First-principles data

decomposition of adsorbed Mo(HF)(NH) to adsorbed Mo(NH) and HF over the Mo/N-terminated (001) surface of β-Mo$_2$N
functional: harmonic transition-state theory on optB88-vdW//rev-vdW-DF2
remark: the same calculation in rev-vdW-DF2 missed its lab check on barriers; the program warned about an electronic state
log₁₀(k_−1/s⁻¹), reverse step, per site with θ = 1 for each reacting adsorbate, T = 300 °C: 11.2

reaction Zn(Me-amd)(C2H5)* → Zn(Me-amd)* + C2H5* on Cu(111), Me-amd: N,N'-dimethylacetamidinate
functional: harmonic transition-state theory on optB88-vdW//rev-vdW-DF2
remark: the same calculation in rev-vdW-DF2 missed its lab check on barriers; only an estimate, as no saddle converged; a reactant or product has no intact minimum
log₁₀(k_−1/s⁻¹), reverse step, per site with θ = 1 for each reacting adsorbate, T = 300 °C: 9.6

the reaction CH3O* → CH3* + O* on Si-terminated TaSi2(10-12)
functional: harmonic transition-state theory on RPBE//rev-vdW-DF2
remark: the surface itself rearranges; a structure isn't fully relaxed
log₁₀(k_−1/s⁻¹), reverse step, per site with θ = 1 for each reacting adsorbate, T = 300 °C: -7.4

surface reaction SiCl$_3$OC(CH$_3$)(CHC(CH$_3$)(O))(ads) → acac(ads) + SiCl$_3$(ads) on MnP-type RhSi(011) with Si termination (lattice parameters b < a < c), acac: acetylacetonate
functional: harmonic transition-state theory on rev-vdW-DF2
remark: this method missed its lab check on barriers
log₁₀(k_−1/s⁻¹), reverse step, per site with θ = 1 for each reacting adsorbate, T = 300 °C: -3.5
base-10 logarithm of the reactive sticking coefficient at 300 °C: -1.6

surface step SiIOC(CH$_3$)(CHC(CH$_3$)(O))* → acac* + SiI* on the Co/Si-terminated CoSi(100) surface, acac: acetylacetonate
functional: harmonic transition-state theory on r2SCAN+rVV10//rev-vdW-DF2
remark: the same calculation in rev-vdW-DF2 missed its lab check on barriers; the saddle has no imaginary mode on a rigid slab; close to its periodic image, so may depend on the cell's size; the barrier may be too low, as DFT didn't follow the whole path; the slab's lower magnetic state isn't used
log₁₀(k_−1/s⁻¹), reverse step, per site with θ = 1 for each reacting adsorbate, T = 300 °C: 5.8

reaction MoCp(CO)2(NO)* → Mo(cyclo[CCHCHCHCH])(CO)2(NO)* + H* on Mo(110)
functional: harmonic transition-state theory on r2SCAN+rVV10//rev-vdW-DF2
remark: the same calculation in rev-vdW-DF2 missed its lab check on barriers; a ligand is bound by another atom than usual; it probably has a faster way to split
log₁₀(k_−1/s⁻¹), reverse step, per site with θ = 1 for each reacting adsorbate, T = 300 °C: -9.1

the reaction Ta(CH3)3Cl2* + AlCl3* → Ta(CH3)3Cl* + AlCl4* on Al-terminated Al3Ta(110)
functional: harmonic transition-state theory on rev-vdW-DF2
remark: this method missed its lab check on barriers; the barrier may be too low, as DFT didn't follow the whole path
log₁₀(k_−1/s⁻¹), reverse step, per site with θ = 1 for each reacting adsorbate, T = 300 °C: -4.1

the reaction Al(CH3CH(CH3)O)(C2H5)2* → Al(C2H5)2* + CH3CH(CH3)O* on Al-terminated Al3Ti(110)
functional: harmonic transition-state theory on RPBE//rev-vdW-DF2
remark: only an estimate, as no saddle converged; a reactant or product has no intact minimum
log₁₀(k_−1/s⁻¹), reverse step, per site with θ = 1 for each reacting adsorbate, T = 300 °C: 6.0